thermal ALD of Ru on Ru(0001) from RuF5, then H2O, doses: 10 Pa for 2 s then 100 Pa for 10 s, with 5 s purges by a mean-field microkinetic model on rev-vdW-DF2 (worse than guessing on published processes) (remark: this model missed its lab check; no growth of Ru, with solid RuO2 favoured; that may be false, as this functional puts deposition too far uphill; not yet steady) => net Ru growth per cycle (100 °C) 0.00 atoms/nm²